According to HSE06 on r2SCAN+rVV10 geometries, polar orthorhombic (Pca21) ZrO2 with Sr on 6.25% of the cation sites and Mo on 6.25% of the cation sites (zero stress, single Zr28Sr2Mo2O64 SQS, homogeneous polarization switching via Pbcm, O ions crossing the cation planes) has a theoretical band gap (at the transition state) of 3.20 eV. According to HSE06 on r2SCAN+rVV10 geometries, wurtzite GaN with Zn on 16.7% of the cation sites and Si on 16.7% of the cation sites ((0001) film at 0% biaxial strain, one quasi-random Ga32Zn8Si8N48 cell, lowest unconstrained path found for polarization reversal in 48 formula units) has a theoretical band gap (at the transition state) of 2.70 eV. According to DFT-LDA, Sc-doped antipolar orthorhombic Pbca Hf0.5Zr0.5O2 with 12.5% Sc on the cation sites and 3.12% charge-compensating O vacancies on the O sites (epitaxial constraint: polar phase (111), biaxial strain +2%, orientation of lowest energy for this phase, 1 SQS, Hf14Zr14Sc4O62) (remark: not checked against measurements) has a theoretical band gap (counting any defect levels) of 3.66 eV. At the HSE level, polar orthorhombic (Pca21) HfO2 with Sc on 6.25% of the cation sites and V on 6.25% of the cation sites (stress-free, Hf28Sc2V2O64 SQS supercell, one configuration) (remark: not checked against measurements) shows a theoretical band gap (counting any defect levels) of 3.53 eV. At the HSE06 on r2SCAN+rVV10 geometries level, Mg and Zr co-doped wurtzite AlN (16.7% and 16.7% of cation sites, respectively) (film orientation (0001), biaxial strain +3%, one Al32Mg8Zr8N48 SQS, switching path: uniform, via layered hexagonal) shows a theoretical band gap (at the transition state) of 1.74 eV. According to optB86b-vdW, a parallel bilayer of CdCl2 in AbC AbC stacking (sites lettered from the bottom, anions in capitals) (remark: not checked against measurements) has a theoretical band gap of 3.69 eV. At the HSE level, o-HfO2 (Pca2_1) anion-codoped with N (1.56% of the anion sites) and H (1.56% of the anion sites) (fully relaxed Hf32O62NH supercell) (remark: not checked against measurements) shows a theoretical band gap (counting any defect levels) of 5.44 eV. According to HSE06 on r2SCAN+rVV10 geometries, Sr and Hf co-doped wurtzite GaN (8.33% and 8.33% of cation sites, respectively) (stress-free, Ga40Sr4Hf4N48 SQS supercell, one configuration) (remark: this method missed its lab check) has a theoretical band gap (counting any defect levels) of 2.64 eV. According to r2SCAN+rVV10, polar orthorhombic (Pca21) Hf0.5Zr0.5O2 with Y on 6.25% of the cation sites and P on 6.25% of the cation sites (stress-free, Hf14Zr14Y2P2O64 SQS supercell, one configuration) (remark: not checked against measurements) has a theoretical band gap (counting any defect levels) of 4.32 eV. At the HSE06 on r2SCAN+rVV10 geometries level, planar-constrained hexagonal h-AlN with 16.7% of the cations replaced by Zn and 16.7% by Hf (+2% biaxial strain relative to the wurtzite phase's (0001) plane, one Al32Zn8Hf8N48 SQS cell) (remark: this method missed its lab check) shows a theoretical band gap (counting any defect levels) of 1.98 eV. According to r²SCAN, centrosymmetric orthorhombic (Pbcn) HfO2 with Sr dopants on 6.25% and W dopants on 6.25% of the metal sites (stress-free, Hf28Sr2W2O64 SQS supercell, one configuration) (remark: not checked against measurements) has a theoretical band gap (counting any defect levels) of 3.30 eV. At the HSE06 on r2SCAN+rVV10 geometries level, (Ca, Mo) co-doped monoclinic HfO2 (P21/c) with 3.12% Ca and 3.12% Mo on the cation sites (stress-free, Hf30CaMoO64 SQS supercell, one configuration) (remark: not checked against measurements) shows a theoretical band gap (counting any defect levels) of 2.86 eV. According to HSE06 on r2SCAN+rVV10 geometries, the 8-formula-unit perovskite SrHfO3 cell containing 1 La and 1 Na in place of Sr atoms (lowest-energy configuration found, zero stress, space group Pm) (remark: not checked against measurements) has a theoretical band gap of 5.94 eV. According to HSE06 on r2SCAN+rVV10 geometries, wurtzite BeO containing 25 at.% zinc relative to total cations (stress-free, Be36Zn12O48 SQS supercell, one configuration) (remark: this method missed its lab check) has a theoretical band gap (counting any defect levels) of 5.94 eV. At the DFT-LDA level, monoclinic (P21/c) HfO2 with La on 12.5% of the cation sites and compensating vacancies on 3.12% of the O sites, with the dopants filling adjacent cation planes in turn, normal to the polar phase's b axis (stress-free, Hf28La4O62 cell) (remark: not checked against measurements) shows a theoretical band gap (counting any defect levels) of 3.35 eV. According to rev-vdW-DF2 with spin-orbit coupling, a bilayer of HfSSe (Se-Hf-S from the bottom) on HfSe2 in AbC AbC stacking (sites lettered from the bottom, anions in capitals, strained to a common lattice) (remark: not checked against measurements) has a theoretical band gap of 0.17 eV. At the HSE06 on r2SCAN+rVV10 geometries level, perovskite BaTiO3 with 1 substitutional Al_Ti and 1 interstitial H in 8 formula units (most stable configuration found, fully relaxed cell, P1 symmetry) (remark: not checked against measurements) shows a theoretical band gap of 3.49 eV. According to optB86b-vdW, an antiparallel bilayer of Bi2Te3 in AbCaB CbAcB stacking (stacking listed bottom to top, anions in uppercase) (remark: not checked against measurements) has a theoretical band gap of 0.67 eV. According to HSE06 on r2SCAN+rVV10 geometries, N-doped Pca2₁ Hf0.5Zr0.5O2 with N substituting on 3.12% of the anion sublattice and compensating O vacancies on 1.56% of O sites ((001)-oriented film at -2% biaxial strain, single Hf16Zr16O61N2 special quasirandom structure) (remark: not checked against measurements) has a theoretical band gap (counting any defect levels) of 4.76 eV. At the HSE06 on r2SCAN+rVV10 geometries level, wurtzite ZnS containing 25 at.% cadmium relative to total cations (fully relaxed, one Zn36Cd12S48 SQS, uniform switching through the layered hexagonal (P6_3/mmc) structure) shows a theoretical band gap (at the transition state) of 2.50 eV. At the r2SCAN+rVV10 level, Hf0.5Zr0.5O2 + 6.25 at.% Y + 3.12 at.% W (cation basis), orthorhombic Pbca, antipolar (stress-free, Zr15Hf14Y2WO64 SQS supercell, one configuration) (remark: not checked against measurements) shows a theoretical band gap (counting any defect levels) of 2.98 eV. At the rev-vdW-DF2 level, a van der Waals homobilayer of MgCl2 (twist angle θ = 0°, AbC BcA stacking) (stacking listed bottom to top, anions in uppercase) (remark: not checked against measurements) shows a theoretical band gap of 5.76 eV. At the DFT-LDA level, Cd-doped layered hexagonal ZnO (25% of cation sites, layers held flat) (+3% biaxial strain relative to the wurtzite phase's (0001) plane, one Zn36Cd12O48 SQS cell) (remark: the same calculation in HSE06 missed its lab check) shows a theoretical band gap (counting any defect levels) of 0.60 eV. According to DFT-LDA, perovskite BaZrO3 with 1 Mg for Zr and 2 Nb for Zr in 8 formula units (lowest arrangement found, stress-free, space group P4/m) (remark: not checked against measurements) has a theoretical band gap of 2.70 eV.